Computed values

Mo3Al [Pm-3n], He migration by the interstitial mechanism | r2SCAN + harmonic transition-state theory (remark: not checked against measurements; most of the impurity would be trapped at vacancies, so a measured diffusivity would be lower) | log10 of the diffusivity in m²/s (100 °C): -9.5 | log10 of the diffusivity in m²/s (400 °C): -8.2 | log10 of the diffusivity in m²/s (800 °C): -7.7 | activation energy of diffusion (Arrhenius slope at 400 °C): 0.20 eV | log10 of the diffusion prefactor D0 in m²/s (400 °C): -6.7
Ti5Si3 [P63/mcm], N migration by the interstitial mechanism, in the fastest direction, along [001] | r2SCAN+rVV10 + harmonic transition-state theory on rescaled r2SCAN geometries and vibrations (remark: not checked against measurements) | log10 of the diffusivity in m²/s (100 °C): -49.9 | log10 of the diffusivity in m²/s (400 °C): -30.5 | log10 of the diffusivity in m²/s (800 °C): -21.4 | activation energy of diffusion (Arrhenius slope at 400 °C): 3.23 eV | log10 of the diffusion prefactor D0 in m²/s (400 °C): -6.3
hexagonal Ru [P6₃/mmc], S interstitial migration, fast-diffusion direction, parallel to the (001) plane | RPBE + harmonic transition-state theory on rescaled r2SCAN geometries and vibrations (remark: not checked against measurements; the small cell strains the interstitial, raising its energy; the small cell strains the saddle, raising its energy; most of the impurity would be trapped at vacancies, so a measured diffusivity would be lower) | log10 of the diffusivity in m²/s (100 °C): -18.0 | log10 of the diffusivity in m²/s (400 °C): -12.7 | log10 of the diffusivity in m²/s (800 °C): -10.3 | activation energy of diffusion (Arrhenius slope at 400 °C): 0.88 eV | log10 of the diffusion prefactor D0 in m²/s (400 °C): -6.2
hexagonal VSi₂ [P6₂22], F interstitial migration, slowest diffusion direction, parallel to the (001) plane | r2SCAN+rVV10 + harmonic transition-state theory on rescaled r2SCAN geometries and vibrations (remark: not checked against measurements; most of the impurity would be trapped at vacancies, so a measured diffusivity would be lower; reaching this path from the most stable site may cost more) | log10 of the diffusivity in m²/s (100 °C): -14.2 | log10 of the diffusivity in m²/s (400 °C): -10.7 | log10 of the diffusivity in m²/s (800 °C): -9.2 | activation energy of diffusion (Arrhenius slope at 400 °C): 0.57 eV | log10 of the diffusion prefactor D0 in m²/s (400 °C): -6.5
cubic Ta [Im3̄m], B interstitial migration | RPBE + harmonic transition-state theory on rescaled r2SCAN geometries and vibrations (remark: the same calculation in r2SCAN missed its lab check on diffusivities) | log10 of the diffusivity in m²/s (100 °C): -19.9 | log10 of the diffusivity in m²/s (400 °C): -14.0 | log10 of the diffusivity in m²/s (800 °C): -11.2 | activation energy of diffusion (Arrhenius slope at 400 °C): 0.99 eV | log10 of the diffusion prefactor D0 in m²/s (400 °C): -6.5
MoN [Pnma], F migration by the interstitial mechanism, in the fastest direction, along [010] | r2SCAN + harmonic transition-state theory (remark: not checked against measurements; the small cell strains the saddle, raising its energy; most of the impurity would be trapped at vacancies, so a measured diffusivity would be lower) | log10 of the diffusivity in m²/s (100 °C): -28.5 | log10 of the diffusivity in m²/s (400 °C): -18.8 | log10 of the diffusivity in m²/s (800 °C): -14.3 | activation energy of diffusion (Arrhenius slope at 400 °C): 1.62 eV | log10 of the diffusion prefactor D0 in m²/s (400 °C): -6.7
cubic TiC [Fm3̄m], He interstitial migration, in its equilibrium configuration He kicks out a host C atom and occupies its site | r2SCAN+rVV10 + harmonic transition-state theory on rescaled r2SCAN geometries and vibrations (remark: not checked against measurements; most of the impurity would be trapped at vacancies, so a measured diffusivity would be lower; reaching this path from the most stable site may cost more) | log10 of the diffusivity in m²/s (100 °C): -21.9 | log10 of the diffusivity in m²/s (400 °C): -15.7 | log10 of the diffusivity in m²/s (800 °C): -12.9 | activation energy of diffusion (Arrhenius slope at 400 °C): 1.02 eV | log10 of the diffusion prefactor D0 in m²/s (400 °C): -8.1
an extra He atom in amorphous TaN, mean over cells, no tunneling | r2SCAN + harmonic transition-state theory (remark: not checked against measurements; one hop may have a higher saddle; an unconverged hop may be higher; the chain of hops may not join up in DFT; mostly host atoms move at a saddle, so the prefactor is poor; for H in metallic glasses such barriers are mostly above the measured ones; a learned potential made the glass; may be off by several orders of magnitude) | log10 of the diffusivity in m²/s (25 °C): -60.7 | log10 of the diffusivity in m²/s (100 °C): -49.8 | log10 of the diffusivity in m²/s (400 °C): -30.6
single S atom inserted into amorphous TiSi, mean across supercells, quantum tunneling not included | RPBE + harmonic transition-state theory on rescaled r2SCAN geometries and vibrations (remark: not checked against measurements; a site's energy may be too low, if the glass itself settled; a most stable site has a host atom moved to another place, and a lower one may have been missed; one hop may have a higher saddle; an unconverged hop may be higher; for H in metallic glasses such barriers are mostly above the measured ones; a learned potential made the glass; may be off by several orders of magnitude) | log10 of the diffusivity in m²/s (25 °C): -49.4 | log10 of the diffusivity in m²/s (100 °C): -40.8 | log10 of the diffusivity in m²/s (400 °C): -25.6
Ta2N [P-31m], C migration by the interstitial mechanism, at rest C takes a site of N and pushes that atom out, in the slowest direction, along [001] | PBEsol + harmonic transition-state theory on rescaled r2SCAN geometries and vibrations (remark: not checked against measurements; the lowest interstitial has a host atom off its site, which may take a high barrier to reach; in the undisturbed crystal it would dissolve less, bind to vacancies more strongly and perhaps move faster; reaching this path from the most stable site may cost more) | log10 of the diffusivity in m²/s (100 °C): -57.3 | log10 of the diffusivity in m²/s (400 °C): -34.5 | log10 of the diffusivity in m²/s (800 °C): -24.0 | activation energy of diffusion (Arrhenius slope at 400 °C): 3.78 eV | log10 of the diffusion prefactor D0 in m²/s (400 °C): -6.2
hexagonal Hf [P6₃/mmc], C interstitial migration, highest-D direction, nearly independent of orientation | r2SCAN+rVV10 + harmonic transition-state theory on rescaled r2SCAN geometries and vibrations (remark: the same calculation in r2SCAN missed its lab check on diffusivities) | log10 of the diffusivity in m²/s (100 °C): -44.9 | log10 of the diffusivity in m²/s (400 °C): -27.3 | log10 of the diffusivity in m²/s (800 °C): -19.2 | activation energy of diffusion (Arrhenius slope at 400 °C): 2.92 eV | log10 of the diffusion prefactor D0 in m²/s (400 °C): -5.5
trigonal Al₃Ni₂ [P3̄m1], C interstitial migration, fast-diffusion direction, parallel to the (001) plane | r2SCAN + harmonic transition-state theory (remark: not checked against measurements) | log10 of the diffusivity in m²/s (800 °C): -9.2 | log10 of the diffusion prefactor D0 in m²/s (400 °C): -6.9
cubic WN [Pm3̄m], B interstitial migration | r2SCAN + harmonic transition-state theory (remark: not checked against measurements; a lower path may have been missed) | log10 of the diffusivity in m²/s (100 °C): -79.2 | log10 of the diffusivity in m²/s (400 °C): -46.0 | log10 of the diffusivity in m²/s (800 °C): -30.7 | activation energy of diffusion (Arrhenius slope at 400 °C): 5.51 eV | log10 of the diffusion prefactor D0 in m²/s (400 °C): -4.8
ZrSi2 [Cmcm], F migration by the interstitial mechanism, in the fastest direction, along [100] | PBEsol + harmonic transition-state theory on rescaled r2SCAN geometries and vibrations (remark: not checked against measurements; most of the impurity would be trapped at vacancies, so a measured diffusivity would be lower) | log10 of the diffusivity in m²/s (100 °C): -11.5 | log10 of the diffusivity in m²/s (400 °C): -9.1 | log10 of the diffusivity in m²/s (800 °C): -7.9 | activation energy of diffusion (Arrhenius slope at 400 °C): 0.41 eV | log10 of the diffusion prefactor D0 in m²/s (400 °C): -6.0
cubic AlSc [Pm3̄m], S interstitial migration | RPBE + harmonic transition-state theory on rescaled r2SCAN geometries and vibrations (remark: not checked against measurements; the whole cell distorts at a saddle, so it may depend much on the cell's size; most of the impurity would be trapped at vacancies, so a measured diffusivity would be lower) | log10 of the diffusivity in m²/s (100 °C): -19.1 | log10 of the diffusivity in m²/s (400 °C): -13.3 | log10 of the diffusivity in m²/s (800 °C): -10.6 | activation energy of diffusion (Arrhenius slope at 400 °C): 0.97 eV | log10 of the diffusion prefactor D0 in m²/s (400 °C): -6.0
single Ar atom inserted into amorphous MoN, mean across supercells, quantum tunneling not included | r2SCAN + harmonic transition-state theory (remark: not checked against measurements; the glass itself settled at a site, which makes this unsure; a saddle's energy may be too low, if the glass itself settled; a most stable site has a host atom moved to another place, and a lower one may have been missed; leaves out a cell with no converged saddle; for H in metallic glasses such barriers are mostly above the measured ones; a learned potential made the glass; may be off by several orders of magnitude) | log10 of the diffusivity in m²/s (25 °C): -93.6 | log10 of the diffusivity in m²/s (100 °C): -76.4 | log10 of the diffusivity in m²/s (400 °C): -45.9
cubic HfC [Fm3̄m], B interstitial migration | RPBE + harmonic transition-state theory on rescaled r2SCAN geometries and vibrations (remark: not checked against measurements; most of the impurity would be trapped at vacancies, so a measured diffusivity would be lower) | log10 of the diffusivity in m²/s (100 °C): -15.4 | log10 of the diffusivity in m²/s (400 °C): -11.6 | log10 of the diffusivity in m²/s (800 °C): -9.9 | activation energy of diffusion (Arrhenius slope at 400 °C): 0.63 eV | log10 of the diffusion prefactor D0 in m²/s (400 °C): -6.9
cubic V [Im3̄m], Cl interstitial migration | RPBE + harmonic transition-state theory on rescaled r2SCAN geometries and vibrations (remark: not checked against measurements; run without spin, though r2SCAN would give the crystal moments) | log10 of the diffusivity in m²/s (100 °C): -15.8 | log10 of the diffusivity in m²/s (400 °C): -11.8 | log10 of the diffusivity in m²/s (800 °C): -9.9 | activation energy of diffusion (Arrhenius slope at 400 °C): 0.67 eV | log10 of the diffusion prefactor D0 in m²/s (400 °C): -6.8
tetragonal IrO₂ [P4₂/mnm], B interstitial migration, in the direction of most rapid transport, [001] | r2SCAN + harmonic transition-state theory (remark: not checked against measurements; most of the impurity would be trapped at vacancies, so a measured diffusivity would be lower) | log10 of the diffusivity in m²/s (100 °C): -27.0 | log10 of the diffusivity in m²/s (400 °C): -17.7 | log10 of the diffusivity in m²/s (800 °C): -13.3 | activation energy of diffusion (Arrhenius slope at 400 °C): 1.55 eV | log10 of the diffusion prefactor D0 in m²/s (400 °C): -6.0
orthorhombic Ni₂Si [Pnma], P interstitial migration, P sitting on an Si site, Si displaced, lowest-diffusivity direction, parallel to [100] | PBEsol + harmonic transition-state theory on rescaled r2SCAN geometries and vibrations (remark: not checked against measurements; the lowest interstitial has a host atom off its site, which may take a high barrier to reach; in the undisturbed crystal it would dissolve less, bind to vacancies more strongly and perhaps move faster; the small cell strains the saddle, raising its energy; most of the impurity would be trapped at vacancies, so a measured diffusivity would be lower; reaching this path from the most stable site may cost more) | log10 of the diffusivity in m²/s (100 °C): -20.7 | log10 of the diffusivity in m²/s (400 °C): -14.4 | log10 of the diffusivity in m²/s (800 °C): -11.5 | activation energy of diffusion (Arrhenius slope at 400 °C): 1.03 eV | log10 of the diffusion prefactor D0 in m²/s (400 °C): -6.6
Ti2N [P42/mnm], I migration by the interstitial mechanism, in the slowest direction, within the (001) plane | RPBE + harmonic transition-state theory on rescaled r2SCAN geometries and vibrations (remark: not checked against measurements; the lowest interstitial has a host atom off its site, which may take a high barrier to reach; in the undisturbed crystal it would dissolve less, bind to vacancies more strongly and perhaps move faster; the small cell strains the interstitial, raising its energy; the small cell strains the saddle, raising its energy; one saddle of the network is mostly a move of host atoms, with an assumed prefactor; most of the impurity would be trapped at vacancies, so a measured diffusivity would be lower; reaching this path from the most stable site may cost more) | log10 of the diffusivity in m²/s (100 °C): -32.1 | log10 of the diffusivity in m²/s (400 °C): -20.8 | log10 of the diffusivity in m²/s (800 °C): -15.6 | activation energy of diffusion (Arrhenius slope at 400 °C): 1.87 eV | log10 of the diffusion prefactor D0 in m²/s (400 °C): -6.8
single C atom inserted into amorphous W₂N, mean across supercells, quantum tunneling not included | PBEsol + harmonic transition-state theory on rescaled r2SCAN geometries and vibrations (remark: not checked against measurements; the glass itself settled at a site, which makes this unsure; a most stable site has a host atom moved to another place, and a lower one may have been missed; for H in metallic glasses such barriers are mostly above the measured ones; a learned potential made the glass; may be off by several orders of magnitude) | log10 of the diffusivity in m²/s (25 °C): -57.6 | log10 of the diffusivity in m²/s (100 °C): -47.3 | log10 of the diffusivity in m²/s (400 °C): -29.1
hexagonal Re [P6₃/mmc], N interstitial migration, in the direction of most rapid transport, [001] | RPBE + harmonic transition-state theory on rescaled r2SCAN geometries and vibrations (remark: the same calculation in r2SCAN missed its lab check on diffusivities) | log10 of the diffusivity in m²/s (100 °C): -30.3 | log10 of the diffusivity in m²/s (400 °C): -19.1 | log10 of the diffusivity in m²/s (800 °C): -13.9 | activation energy of diffusion (Arrhenius slope at 400 °C): 1.87 eV | log10 of the diffusion prefactor D0 in m²/s (400 °C): -5.2
RuO2 [P42/mnm], C migration by the interstitial mechanism, in the slowest direction, within the (001) plane | r2SCAN+rVV10 + harmonic transition-state theory on rescaled r2SCAN geometries and vibrations (remark: not checked against measurements; run without spin, though r2SCAN would give the crystal moments; one hop wasn't confirmed by a DFT saddle, so a barrier may be higher; most of the impurity would be trapped at vacancies, so a measured diffusivity would be lower) | log10 of the diffusivity in m²/s (100 °C): -25.3 | log10 of the diffusivity in m²/s (400 °C): -17.0 | log10 of the diffusivity in m²/s (800 °C): -13.1 | activation energy of diffusion (Arrhenius slope at 400 °C): 1.38 eV | log10 of the diffusion prefactor D0 in m²/s (400 °C): -6.7
cubic W [Pm3̄n], He interstitial migration | r2SCAN+rVV10 + harmonic transition-state theory on rescaled r2SCAN geometries and vibrations (remark: not checked against measurements; rough, as the barrier is comparable to kT; most of the impurity would be trapped at vacancies, so a measured diffusivity would be lower) | log10 of the diffusivity in m²/s (100 °C): -8.4 | log10 of the diffusivity in m²/s (400 °C): -7.8 | log10 of the diffusivity in m²/s (800 °C): -7.6 | activation energy of diffusion (Arrhenius slope at 400 °C): 0.09 eV | log10 of the diffusion prefactor D0 in m²/s (400 °C): -7.1
Ti2AlC [P63/mmc], N migration by the interstitial mechanism, in the fastest direction, within the (001) plane | r2SCAN+rVV10 + harmonic transition-state theory on rescaled r2SCAN geometries and vibrations (remark: not checked against measurements; most of the impurity would be trapped at vacancies, so a measured diffusivity would be lower; reaching this path from the most stable site may cost more) | log10 of the diffusivity in m²/s (100 °C): -25.0 | log10 of the diffusivity in m²/s (400 °C): -16.3 | log10 of the diffusivity in m²/s (800 °C): -12.3 | activation energy of diffusion (Arrhenius slope at 400 °C): 1.44 eV | log10 of the diffusion prefactor D0 in m²/s (400 °C): -5.5
an extra C atom in amorphous TiN, mean over cells, no tunneling | RPBE + harmonic transition-state theory on rescaled r2SCAN geometries and vibrations (remark: not checked against measurements; a site's energy may be too low, if the glass itself settled; a most stable site has a host atom moved to another place, and a lower one may have been missed; leaves out a cell with no converged saddle; for H in metallic glasses such barriers are mostly above the measured ones; a learned potential made the glass; may be off by several orders of magnitude) | log10 of the diffusivity in m²/s (25 °C): -62.9 | log10 of the diffusivity in m²/s (100 °C): -51.6 | log10 of the diffusivity in m²/s (400 °C): -31.6
an extra Cl atom in amorphous Ru70Ta30, mean over cells, no tunneling | RPBE + harmonic transition-state theory on rescaled r2SCAN geometries and vibrations (remark: not checked against measurements; a most stable site has a host atom moved to another place, and a lower one may have been missed; an unconverged hop may be higher; for H in metallic glasses such barriers are mostly above the measured ones; a learned potential made the glass; may be off by several orders of magnitude) | log10 of the diffusivity in m²/s (25 °C): -38.1 | log10 of the diffusivity in m²/s (100 °C): -31.8 | log10 of the diffusivity in m²/s (400 °C): -20.8
tetragonal AlTiN₂ [I4₁/amd], Ar interstitial migration, Ar on the N site with that atom kicked out in the ground state, along the fastest diffusion direction, in the (001) plane | r2SCAN+rVV10 + harmonic transition-state theory on rescaled r2SCAN geometries and vibrations (remark: not checked against measurements; the small cell strains the interstitial, raising its energy; the small cell strains the saddle, raising its energy; most of the impurity would be trapped at vacancies, so a measured diffusivity would be lower) | log10 of the diffusivity in m²/s (100 °C): -39.9 | log10 of the diffusivity in m²/s (400 °C): -25.2 | log10 of the diffusivity in m²/s (800 °C): -18.3 | activation energy of diffusion (Arrhenius slope at 400 °C): 2.45 eV | log10 of the diffusion prefactor D0 in m²/s (400 °C): -6.8